First-principles data

optB88-vdW//rev-vdW-DF2 gives C2H4* on CH-precovered Ru(0001), 9.8 CH nm⁻² (simulation cell of 1.02 nm² in the surface plane) (remark: the same calculation in rev-vdW-DF2 missed its lab check on clean surfaces) a binding energy to the surface (negative if bound) of -0.95 eV and a change in E_ads with respect to the pristine surface (positive = less strongly bound) of 0.33 eV.

rev-vdW-DF2 predicts that Mo(321) with adsorbed MoOCl3 (remark: this method missed its lab check; some starts fell apart, so it may be short-lived) has a binding energy to the surface (negative if bound) of -6.45 eV and an E_f (vs. Mo(s), HCl(g), H2O(g), H2(g)) of -6.87 eV.

rev-vdW-DF2//r2SCAN+rVV10 predicts that CoCp(CO)2 adsorbed on β-Si3N4(0001) with 6.0 OH and 6.0 NH per nm² (molecular adsorbate, areal density 0.67 nm⁻²) (remark: not checked against measurements; the surface is metastable, as it has a lower form) has a ΔE_ads (negative means binding) of -0.52 eV.

HSE06-D3//r2SCAN+rVV10 gives NiCp2 adsorbed on fluorinated α-Al2O3(0001), with 15.3 bridging F per nm² (molecular adsorbate, areal density 0.73 nm⁻²) (remark: not checked against measurements) a ΔE_ads (negative means binding) of -0.50 eV.

r2SCAN+rVV10 gives iPrOH adsorbed on Si(111), with one H on each top Si atom (molecular adsorbate, areal density 0.87 nm⁻²) (remark: not checked against measurements) a ΔE_ads (negative means binding) of -0.26 eV.

r2SCAN+rVV10 gives GeCl4 adsorbed at the fluorinated (-111) face of monoclinic HfO2, 18.3 F per square nanometre (molecular adsorbate, areal density 0.76 nm⁻²) (remark: not checked against measurements; the surface is metastable, as it has a lower form) a ΔE_ads (negative means binding) of -0.49 eV.

r2SCAN+rVV10 predicts that Cl adatom on OH/H-terminated AlN(10-10) (one OH per top Al, one H per top N) (surface coverage 1.08 /nm²) (remark: not checked against measurements; the surface is metastable, as it has a lower form) has a ΔE_ads (negative means binding) of -0.85 eV and an adsorption energy relative to ½ Cl2 of 0.46 eV.

rev-vdW-DF2//r2SCAN+rVV10 predicts that amorphous SiO2 bearing 4.1 Si-CH3 per nm², with adsorbed NH2 (molecular adsorbate, areal density 0.69 nm⁻²) (remark: not checked against measurements; one small patch, and a learned potential made the glass) has a ΔE_ads (negative means binding) of -0.35 eV.

vdW-DF2 predicts that SiMe3Cl adsorbed on bare TiN(100) (coverage 0.86 per nm², intact) (remark: the same calculation in r2SCAN+rVV10 missed its lab check; at best metastable, as a reacted form is lower in r2SCAN+rVV10) has a ΔE_ads (negative means binding) of -0.51 eV.

HSE06-D3//r2SCAN+rVV10 predicts that GeCl4/hydroxylated anatase TiO2(001), terminal OH density 4.7 nm⁻² (molecular adsorbate, areal density 0.78 nm⁻²) (remark: not checked against measurements; the real surface's reconstruction is left out) has a ΔE_ads (negative means binding) of -0.67 eV.

rev-vdW-DF2 predicts that HO2 adsorbed on bare Cu(111) (coverage 1.14 per nm², intact) (remark: the same calculation in r2SCAN+rVV10 missed its lab check; at best metastable, as a reacted form is lower in r2SCAN+rVV10) has a ΔE_ads (negative means binding) of -1.76 eV.

RPBE-D3//r2SCAN+rVV10 gives EtCOOH adsorbed on amorphous Si2N2O with 1.7 NH2, 3.4 OH and 3.4 NH per nm² (coverage 0.85 per nm², intact) (remark: not checked against measurements; one small patch, and a learned potential made the glass; the surface is metastable, as it has a lower form) a ΔE_ads (negative means binding) of -0.87 eV.

optB88-vdW//rev-vdW-DF2 predicts that SiHI3 on Si-terminated hexagonal MoSi2(10-11) (remark: the same calculation in rev-vdW-DF2 missed its lab check) has a binding energy to the surface (negative if bound) of -0.83 eV and a formation energy w.r.t. HI(g) + SiH4(g) + H2(g) of -2.89 eV.

optB88-vdW//rev-vdW-DF2 predicts that O3 adsorbed on Ni(111) (remark: the same calculation in rev-vdW-DF2 missed its lab check; a stray imaginary mode, so a lower structure may lie near; some starts fell apart, so it may be short-lived) has a binding energy to the surface (negative if bound) of -3.07 eV and a formation energy ΔEf with respect to gaseous H2O and H2 of 5.45 eV.

RPBE-D3//r2SCAN+rVV10 predicts that atomic Cl adsorbed on bare 4H-SiC(11-20) (surface coverage 0.93 /nm²) (remark: the same calculation in r2SCAN+rVV10 missed its lab check) has a ΔE_ads (negative means binding) of -3.31 eV and an adsorption energy relative to ½ Cl2 of -2.01 eV.

r2SCAN+rVV10 gives SiHCl3 on hydroxyl-covered wurtzite ZnO (10-10) with μ1-OH, bridging OH and H2O densities of 3.0, 3.0 and 3.0 nm⁻², respectively (molecular adsorbate, areal density 0.75 nm⁻²) (remark: not checked against measurements; at best metastable, as a reacted form is lower in r2SCAN+rVV10; a bond of the surface opens) a ΔE_ads (negative means binding) of -1.13 eV.

RPBE-D3//r2SCAN+rVV10 gives HF adsorbed on hydroxylated rutile SnO2(110), with 4.7 terminal OH and 4.7 bridging OH per nm² (coverage 0.78 per nm², intact) (remark: not checked against measurements; partly dissociated, with a bond stretched by over 18%; depends on the slab's thickness) a ΔE_ads (negative means binding) of -0.50 eV.